Simulation summary

[PET-OMAD-S (machine-learned potential)] wurtzite ZnS: ΔEf = -0.83 eV/atom [lab value: ZnS (sphalerite, F-43m): formation enthalpy = -205.98 kJ/mol (298.15 K)]
[GGA-PBEsol] ordered EuPtAl2.5Ga0.5 (space group No. 38): ΔEf = -0.79 eV/atom